Calculated properties

amorphous InGaZnO4 of low density (5.24 g/cm³), O atom (bonded to 1 In, 1 Ga and 1 Zn; 2.63 Å from the defect) at interstitial H (charge +1; as a hydroxyl; nearest metals Ga at 2.4 Å, Zn at 2.5 Å, In at 2.9 Å, Zn at 2.9 Å and Zn at 3.0 Å)
functional: r²SCAN
remark: such values missed their lab check; a learned potential made the glass; includes a lasting rearrangement of the glass; the sign means little, as η is near 1
C_Q(¹⁷O): -5.16 MHz
electric field gradient asymmetry parameter: 0.92